Calculated properties

Calculations on CoNiSi4 (P4/mmm) (-3% (001) biaxial strain) with DFT (PBEsol) yield a length of lattice vector a of 3.661 Å, a c of 5.533 Å, a crystallographic density D_x of 5.149 g/cc, an avg. NN distance r_NN of 2.283 Å, a shortest Co–neighbor distance in the first coordination shell of 2.278 Å and a first-shell Co bond distance (max.) of 2.278 Å.

With DFT (PBEsol), we obtain for wurtzite-derived MgGeN2 (uniaxial strain ε = +2% along [010]) an average electron effective mass of 0.24 mₑ.

Calculations on RuCoNi3Al5 (Amm2) with PET-OMat-S (machine-learned potential) yield a cell volume per atom of 12.3 Å³/atom.

Calculations on Pd with DFT (PBEsol) yield a DOS at the Fermi level of 2.400 states/eV per atom and a mean carrier speed at the Fermi energy of 2.726 10⁵ m/s.